Computed values

| Compound | Symmetry | Case | Method | Remark | Result |
|---|---|---|---|---|---|
| K2TiSnO6 | P4mm | Mn_Ti center, 1 out of 4 | r2SCAN meta-GGA | doubtful | density of states within about 0.4 eV of the Fermi level 0.389 states/eV per atom; spin polarisation near the Fermi level -68.99 %; net spin moment of the cell 7 μB; largest spin moment on one atom 0.707 μB |
| HfTiCr4 | F-43m | Hf_Cr (q = 0) center, 24-site supercell | HISS | - | density of states within about 0.4 eV of the Fermi level 0.500 states/eV per atom |
| Y8BTe4Se3 | R-3m | - | DFT (PBEsol) | - | density of states within about 0.4 eV of the Fermi level 0.353 states/eV per atom |
| beta-tungsten diphosphide | - | C_P center (5-fold site), C doping level: 6.25% | r2SCAN meta-GGA | - | density of states within about 0.4 eV of the Fermi level 0.194 states/eV per atom |
| Sc10In3Te3 | P-62m | Sn_In center, 1 out of 6 | HSE06 hybrid DFT | - | density of states within about 0.4 eV of the Fermi level 0.601 states/eV per atom |
| K3ZrNb2O9 | P-3m1 | Zr_i (q = 0) center, 30-site supercell | r2SCAN+D3(BJ)+SOC | - | density of states within about 0.4 eV of the Fermi level 0.222 states/eV per atom |
| TiSnTaS6 | Cm | - | v2-sregTM | - | density of states within about 0.4 eV of the Fermi level 0.338 states/eV per atom |
| hcp Fe | P63/mmc | Ir substituting for Fe, 1 in 36 | DFT (PBEsol) | doubtful | density of states within about 0.4 eV of the Fermi level 1.228 states/eV per atom; spin polarisation near the Fermi level 0.36 %; largest spin moment on one atom 0.847 μB |
| TiMo2TaS8 | P-6m2 | Se_S center (site 1 of 4), Se doping level: 12.5% | r2SCAN+SOC | - | density of states within about 0.4 eV of the Fermi level 0.300 states/eV per atom |
| PdNiGe | P4/nmm | In_Pd center, In doping level: 12.5% | MGGAC | - | density of states within about 0.4 eV of the Fermi level 0.387 states/eV per atom |
| Pt4InP | P4/mmm | - | TM | - | density of states within about 0.4 eV of the Fermi level 0.328 states/eV per atom |
| Mg3Y3Au2Cu | P31m | v_Au (q = 0) center, 27-site supercell | DFT (PBEsol) | - | density of states within about 0.4 eV of the Fermi level 0.772 states/eV per atom |
| PdAu4In | C2/m | v_In (q = 0) center, 36-site supercell | r2SCAN meta-GGA | - | density of states within about 0.4 eV of the Fermi level 0.305 states/eV per atom |
| Sc3NbO | R-3m | Ta_Nb center, 1 out of 7 | r2SCAN+D3(BJ)-ATM | - | density of states within about 0.4 eV of the Fermi level 1.039 states/eV per atom |
| Sr2Zn4InAl3 | C222 | - | HSE06 hybrid DFT | - | density of states within about 0.4 eV of the Fermi level 0.326 states/eV per atom |
| Hf3Ti4C2N5 | R3m | - | HSE06 hybrid DFT | - | density of states within about 0.4 eV of the Fermi level 0.256 states/eV per atom |
| Ti2Ru3IrAl2 | P4/mmm | v_Ti (q = 0) center, 32-site supercell | HSE06 hybrid DFT | - | density of states within about 0.4 eV of the Fermi level 0.350 states/eV per atom |
| Ti3AgS6 | P-31c | Br_S center, 1 out of 24 | DFT (PBEsol) | - | density of states within about 0.4 eV of the Fermi level 0.456 states/eV per atom |
| PdNi7Ge2Si6 | Pm | Ge_Ni (q = 0) center (next to 2 Ni, 2 Pd and 6 Si), 32-site supercell | SG4 | - | density of states within about 0.4 eV of the Fermi level 0.362 states/eV per atom |
| Y8Pt3PSe4 | R-3m | v_Y (q = 0) center (next to 1 P, 2 Pt and 3 Se), 32-site supercell | r2SCAN+SOC | - | density of states within about 0.4 eV of the Fermi level 0.515 states/eV per atom |
| ZrCo2BSi | I4mm | - | AM05 | - | density of states within about 0.4 eV of the Fermi level 0.553 states/eV per atom |
| Co4PtNi2 | Cm | - | DFT (PBEsol) | - | density of states within about 0.4 eV of the Fermi level 1.171 states/eV per atom; spin polarisation near the Fermi level -66.78 %; largest spin moment on one atom 1.753 μB |
| Ga2Al4N3As3 | P3m1 | Si_As center (next to 1 Al and 3 Ga), 1 out of 9 | HSE12s | - | density of states within about 0.4 eV of the Fermi level 0.079 states/eV per atom |
| MgNi2 | Fd-3m | Ag_Ni center, 1 out of 16 | DFT-LDA | - | density of states within about 0.4 eV of the Fermi level 0.864 states/eV per atom |
| L12 TaIr3 | - | Bi_Ta center, 1 out of 8 | rMS-RPBEl | - | density of states within about 0.4 eV of the Fermi level 0.440 states/eV per atom |
| SrNiCu2 | R3m | v_Cu (q = 0) center (site 2 of 2), 32-site supercell | SCAN+rVV10 | - | density of states within about 0.4 eV of the Fermi level 0.516 states/eV per atom |
| ScZn2 | P63/mmc | v_Zn (q = 0) center (12-fold site), 36-site supercell | DFT (PBEsol) | - | density of states within about 0.4 eV of the Fermi level 0.866 states/eV per atom |
| MgSnIn4Se8 | R3m | Mg_In (q = 0) center (4-fold site), 28-site supercell | HSE06 hybrid DFT | - | density of states within about 0.4 eV of the Fermi level 0.140 states/eV per atom |
| MgAgSn | I4/mmm | v_Sn (q = 0) center, 30-site supercell | DFT-LDA | - | density of states within about 0.4 eV of the Fermi level 0.369 states/eV per atom |
| Ba3Pt7B2 | C2/m | Ga_B center, 1 out of 6 | EV93 | - | density of states within about 0.4 eV of the Fermi level 0.296 states/eV per atom |
| Sr2Pd3InSn4 | P-4m2 | Sn_i (q = 0) center, 30-site supercell | DFT (PBEsol) | - | density of states within about 0.4 eV of the Fermi level 0.358 states/eV per atom |
| TaW3SSe7 | Cm | Te_Se center (site 4 of 7), Te doping level: 14.3% | r2SCAN+D3(BJ) | - | density of states within about 0.4 eV of the Fermi level 0.280 states/eV per atom |